Q: What does r²SCAN give for the V-Mn-Pd compound VMnPd$_{6}$ (P4/mmm)?
A: The plasma frequency ω$_{p}$ is 3.50 eV, the root-mean-square Fermi velocity is 3.23 ×10⁵ m/s, the ρλ is 14.5 ×10⁻¹⁶ Ω m², the plasma frequency along the direction where it is lowest is 2.19 eV, the ħω_p (max) is 3.99 eV and the product of bulk resistivity and mean free path (ρ$_{0λ}$) along the optimal axis is 11.8 ×10⁻¹⁶ Ω m².

Q: What does r²SCAN+U give for Ga1 Ni2 O7 Sr2 Y1 (Ima2)?
A: The G is 55.1 GPa, the elastic modulus is 143 GPa, the Poisson ratio (ν) is 0.30, the mass density is 5.51 g/cm³, the bulk modulus is 116 GPa and the universal anisotropy index A^U is 0.60.

Q: What does r²SCAN give for HoNiB4 (I4/mmm)?
A: The elastic tensor component C$_{11}$ is 410 GPa, the elastic tensor component C$_{12}$ is 113 GPa, the elastic tensor component C$_{13}$ is 63.7 GPa, the elastic tensor component C$_{33}$ is 503 GPa, the elastic tensor component C$_{44}$ is 125 GPa and the elastic tensor component C$_{66}$ is 146 GPa.

Q: What does r²SCAN+rVV10 give for RbBi3S5 (Pnma)?
A: The EFG V$_{zz}$ (Rb) is -5.51 ×10²¹ V/m², the EFG asymmetry parameter η at the Rb site is 0.43, the size of the Rb NMR quadrupolar coupling C$_{Q}$ is 17.8 MHz and the highest ν$_{NQR}$(Rb) is 9.15 MHz.

Task: estimate the r²SCAN result for Cs1 H1 O3 Se1 (P$\bar{1}$).
Answer: energy above the convex hull 0.0 meV per atom, cohesive energy 3.63 eV per atom and mass density 4.03 g/cm³

Q: What does r²SCAN+rVV10 give for Ca$_{2}$SnSe$_{4}$ (calcium tin selenide) (Cmmm)?
A: The elastic tensor component C$_{44}$ is 20.7 GPa, the elastic tensor component C$_{55}$ is 34.5 GPa and the elastic tensor component C$_{66}$ is 19.5 GPa.

Task: estimate the r²SCAN result for the Sc-Mg-Rh-Ga compound ScMgRh$_{4}$Ga$_{2}$ (P4/mmm).
Answer: imaginary part of the interband dielectric function at 3 eV 14 and imaginary part of the interband dielectric function at 5 eV 11

Q: What does r²SCAN give for Cs3BaMg2H9 (P-3m1)?
A: The DOS effective mass m$_{d}$* of the conduction band is 1.1 m_e, the CB effective density of states at 300 K is 2.9e+19 cm^-3, the energy separation between the two lowest conduction bands is 0.66 eV, the effective mass of a hole (m*$_{h}$) is 1.0 m_e, the m$_{h}$* (DOS) is 4.0 m_e and the N$_{v}$ at 300 K is 2e+20 cm^-3.

Q: What does r²SCAN give for Cu$_{2}$MgSn$_{3}$S$_{8}$ (copper magnesium tin sulfide) (R$\bar{3}$m)?
A: The mean energy of the filled sulfur 3p states measured from the valence band edge is -3.00 eV.

Q: What does r²SCAN give for La$_{2}$Rh$_{3}$AgSb$_{4}$ (lanthanum rhodium silver antimonide) (P$\bar{4}$m2)?
A: The spectral reflectance R(λ) at 450 nm is 41 %, the spectral reflectance R(λ) at 550 nm is 44 %, the spectral reflectance R(λ) at 633 nm is 41 % and the spectral reflectance R(λ) at 650 nm is 41 %.

Task: estimate the r²SCAN result for Pd$_{4}$GaSi (palladium gallium silicide) (Pnma).
Answer: electronic density of states at the Fermi level N(E$_{F}$) 0.31 per eV per atom

Q: What does HSE06 give for K2H(BH4) (Imm2)?
A: The calculated min. direct gap is 4.90 eV and the calculated electronic band gap E$_{g}$ with SOC included is 4.90 eV.